Calculated properties

crystal  space group  system  functional  surface energy [J/m2]
Ti3Mn2Rh(01-14) surface  P-3m1  -  r²SCAN  2.28
MAX-phase Ti2AlN(10-11) surface  -  -  r2SCAN+rVV10  2.34
TaNb2B4(015) surface  Immm  -  GGA-PBEsol  3.18
SrNi5As3  Cmcm  (131) surface, no spin  r²SCAN  1.23
Zr6Co7Al16  Fm-3m  (331) surface  r²SCAN  2.10
Ruddlesden–Popper Sr4Ru3O10(100) surface  Cmce  -  r²SCAN  0.71
Sc3HgS(102) surface  Pnma  -  r2SCAN+rVV10  1.39
Sr3Al3N5  P-1  (-111) surface  r²SCAN  1.18
cadmium orthoborate (Cd3(BO3)2)  P-1  (110)-oriented surface  r2SCAN+rVV10  0.98
AsSe2  C2  (20-3) surface  r2SCAN+D4  0.46
monoclinic LaTaO4  P21/c  (100) surface  r²SCAN  0.85
PdSnSe3(401) surface  C2/m  -  r2SCAN+rVV10  0.20
LiSn3Te4  Cmmm  (110) surface  r2SCAN+rVV10  0.39
CsCuS4  P212121  (011) surface  r²SCAN  0.17
Sc3SnN2(10-11) surface  P63/mmc  -  r2SCAN+rVV10  1.71
SrPdGa2(130) surface  Cmcm  -  r²SCAN  0.85
Ta3AlC  Cmcm  (001) surface  GGA-PBEsol  2.68
YZr2N3(01-13) surface  P-3m1  -  r²SCAN  1.77
Ba13Nb14O42(011) surface  P-1  -  r²SCAN  1.39
La3Zn11(010) surface  Immm  -  r2SCAN+rVV10  1.28
Au2TlBi2(100) surface  P4/nmm  -  r2SCAN+rVV10  0.41
LaNi2Ga5(001) surface  Immm  spin-unpolarized  r²SCAN  1.31
MnBe2(10-10) surface  P63/mmc  -  r²SCAN  2.71
HfTi2(21-30) surface  P6/mmm  -  r²SCAN  2.22